With mBEEF, we obtain for TiNbRu (space group I4mm) a calculated band gap of 0.00 eV.

Calculations on Ga4Te3Se (space group P3m1) with HSE06+D3(BJ) yield a calculated band gap of 0.83 eV.

Calculations on S1 Sb2 Se1 Te1 (space group P21/m, no. 11) (+3% biaxial strain in the (010) plane, other dimensions held) with PBEsol+D3(BJ) yield a calculated band gap of 0.28 eV.

With HSE06, we obtain for Ag$_{2}$Ga$_{2}$S$_{3}$Te (space group C2) (-0.75% (010) biaxial strain) a calculated band gap of 1.91 eV.

With evGW0@r²SCAN, we obtain for Na$_{2}$HfCl$_{4}$Br$_{2}$ (space group I4/m) a calculated band gap of 6.83 eV.

With vdW-DF2, we obtain for ZrNb$_{3}$Al$_{2}$C$_{2}$ (space group P3m1) a calculated band gap of 0.00 eV.

With LDA, we obtain for ScRu6P4 (space group P-6m2) a calculated band gap of 0.00 eV.

With CAM-B3LYP, we obtain for BaTa2As2O11 (space group R-3m) (+2.4% biaxial strain in the (11-20) plane, other dimensions held) a calculated band gap of 7.45 eV.